Calculated properties

Calculations on MoW3O12 (space group I4mm) (+2.4% uniaxial strain along [100]) with HSE yield a calculated lowest direct band-gap energy E_dir of 1.419 eV, a median optical transition energy of 6.225 eV, an energy relative to the unstrained structure of 12.22 meV/atom and a uniaxial stress (+ tensile, − compressive) of 11.88 GPa.

With GGA-PBEsol, we obtain for NaGeBiTe3 (space group P3m1) a hole effective mass m_h* harmonically averaged over directions of 0.410 m_e, an arithmetic mean of the Voigt and Reuss shear moduli of 20.89 GPa, a polycrystalline Young's modulus (Hill) of 52.36 GPa, an elastic tensor component C11 of 71.91 GPa and an elastic tensor component C12 of 18.61 GPa.